Formula, Symmetry, Case, Theory, Film RI at 2000 nm, Extinction coefficient k of the film at 2000 nm
double perovskite ReSr₂LiO₆, #87, "gap: own, wavelength: 2000, pitch: 900, height: 1000", "r2SCAN+rVV10, with independent particles", 2.39, 0.00